DFT results

At the evGW0@r2SCAN level, triclinic As2SnTeSe4 (space group P1, triclinic) (lattice parameters set to Sb2SnTeSe4 values) shows a computed lowest direct band-gap energy E_dir of 2.085 eV. According to HSE06, rhombohedral sodium gold arsenide Na5AuAs2 (space group R-3m, rhombohedral) has a computed energy band gap of 0.97 eV.